{"formula": "Sc4InGeC2", "sg": "P-6m2", "case": "(11-20) surface, 8.2 Å film", "xc": "r²SCAN", "surface formation energy [J/m^2]": 1.52}